Computed values

compound; system; method; remark; Ge-H bond length (charge state 0) [Å]; harmonic Ge-H stretch wavenumber (charge state 0) [cm-1]; anharmonic Ge-H stretch wavenumber (charge state 0) [cm-1]; harmonic Ge-D stretch wavenumber (charge state 0) [cm-1]; anharmonic Ge-D stretch wavenumber (charge state 0) [cm-1]
O vacancy with added H and F near the interface of GeO2 on Ge(001); within non-crystalline GeO2, 0.4 Å from interface no. 1; r2SCAN meta-GGA; "one site in one model; this method missed its lab check"; 1.516; 2179; 2111; 1552; 1517